Relaxed structures from a DFT study of Ge on Zr's site next to La on Zr's site in ZrO2 (P21/c)

They can include metastable forms, forms that only their symmetry keeps from distorting, and reference structures, such as a clean host or a free molecule. Many lattices were held, and may come from another functional. Learned potentials proposed many of the starting structures, and made any amorphous part.

A supercell with the defect (1 Ge, 1 La, 96 O and 46 Zr atoms, net moment 1 μB), relaxed in HSE06:
144
Lattice="-4.2917 -10.4497 -5.2508 4.2917 -10.4497 5.2508 -11.1685 5.2249 5.2802" pbc="T T T"
Zr -3.365 -10.215 -3.717
O -4.94 -9.1 -2.785
O -4.495 -6.567 -2.492
O -4.513 -11.783 -2.414
O -2.565 -4.506 -1.886
O -2.581 -14.773 -1.835
O -2.614 -9.555 -1.842
O -7.766 -9.522 -1.814
Zr -6.082 -10.664 -1.489
Zr -6.016 -5.394 -1.493
Zr -3.802 -13.305 -1.057
Zr -3.807 -8.055 -1.097
Zr -8.952 -8.033 -1.073
O -2.099 -17.395 -0.781
O -7.268 -12.157 -0.764
O -2.106 -12.162 -0.777
O -2.072 -6.985 -0.797
O -12.416 -6.943 -0.773
O -7.247 -6.899 -0.76
O -0.194 -14.439 -0.156
O -5.39 -14.407 -0.091
O -10.517 -9.171 -0.114
O -5.381 -9.166 -0.126
O -0.229 -9.199 -0.132
O -10.538 -3.968 -0.112
O -0.217 -4.01 -0.11
O -5.393 -3.965 -0.046
O -10.081 -6.494 0.14
O -4.894 -6.492 0.142
O -4.952 -11.717 0.158
O -3.048 -13.98 0.796
O -8.194 -8.72 0.812
O -3.044 -8.745 0.794
O -13.388 -3.508 0.806
O -8.213 -3.503 0.81
O -2.93 -3.509 0.921
Zr -1.383 -18.046 1.127
Zr -6.5 -12.839 1.131
Zr -1.356 -12.831 1.101
Zr -11.644 -7.634 1.11
Zr -6.481 -7.59 1.115
Zr -1.346 -7.604 1.11
Zr -11.629 -2.406 1.102
Zr -6.482 -2.39 1.108
Zr -1.279 -2.396 1.269
Zr 0.923 -15.499 1.513
Zr -9.389 -10.221 1.537
Zr -4.272 -10.222 1.53
Zr 0.869 -10.212 1.496
Zr -9.395 -5.005 1.541
Zr -4.23 -4.964 1.54
Zr 0.922 -5.021 1.526
Zr -4.253 -15.455 1.553
Zr -4.26 0.245 1.553
O -7.687 -11.329 1.85
O -2.546 -16.592 1.862
O -2.633 -11.382 1.853
O -12.843 -6.138 1.867
O -7.695 -6.127 1.874
O -2.53 -6.126 1.856
O -7.69 -0.893 1.854
O -2.554 -0.904 1.868
O -0.675 -14.358 2.423
O -5.81 -14.334 2.524
O -10.956 -9.123 2.509
O -5.828 -9.092 2.521
O -0.608 -9.056 2.508
O -10.968 -3.896 2.52
O -5.809 -3.867 2.545
O -5.811 1.353 2.516
O -0.327 -11.629 2.617
O -0.608 -3.89 2.566
O -5.365 -17.009 2.763
O -10.503 -11.831 2.761
O -5.378 -11.791 2.777
O -10.509 -6.582 2.765
O -5.363 -6.55 2.781
O -0.195 -6.548 2.769
O -10.485 -1.356 2.762
O -5.358 -1.335 2.774
O -8.634 -14.766 3.41
O -3.466 -14.765 3.426
O 1.737 -9.582 3.426
O -3.497 -9.515 3.415
O -8.631 -4.325 3.43
O -8.634 0.904 3.428
O -8.639 -9.554 3.454
O -3.483 -4.331 3.462
Zr -6.931 -15.907 3.744
Zr -12.059 -10.683 3.745
Zr -1.83 -10.638 3.732
Zr -12.068 -5.458 3.744
Zr -12.047 -0.266 3.747
Zr -6.925 -0.212 3.738
Zr -6.932 -10.675 3.754
Zr -1.773 -5.456 3.754
Zr -6.926 -5.437 3.752
La 0.701 -13.094 4.077
Zr -9.836 -13.318 4.166
Zr -4.676 -13.284 4.164
Zr -9.829 -8.059 4.179
Zr 0.492 -8.055 4.153
Zr -4.701 -8.048 4.174
Zr -9.83 -2.842 4.171
Zr -4.682 -2.83 4.174
Zr -9.857 2.387 4.171
O -8.115 -12.197 4.456
O -2.98 -12.156 4.473
O -8.134 -6.906 4.536
O -2.982 -6.928 4.486
O -8.124 -1.71 4.478
O 2.845 -11.874 4.583
O -11.347 -14.661 5.003
O -1.1 -9.121 5.116
O -6.254 -9.176 5.157
O -6.242 -3.959 5.159
O -10.951 -11.797 5.404
O -5.789 -11.72 5.391
O -0.717 -11.6 5.414
O -10.927 -6.507 5.38
O -5.797 -6.506 5.437
O -0.627 -6.49 5.387
O -10.921 -1.311 5.418
O -5.796 -1.259 5.39
O -10.736 3.728 5.647
O -3.905 -8.742 6.047
O 1.237 -8.736 6.042
O -9.053 -3.527 6.049
O -9.03 1.667 6.044
O -9.079 -8.701 6.11
O -3.929 -3.494 6.077
Zr -7.364 -2.382 6.349
Zr -7.37 -7.6 6.411
Zr -2.196 -7.62 6.354
Zr -5.097 -10.227 6.794
Zr -5.101 -5.014 6.8
O -8.507 -11.379 7.051
O -3.413 -6.134 7.105
O -8.55 -0.917 7.116
O -8.59 -6.134 7.254
O -6.655 -9.064 7.779
O -6.776 -3.92 7.766
O -6.284 -6.435 8.121
Ge -7.784 -5.232 8.774
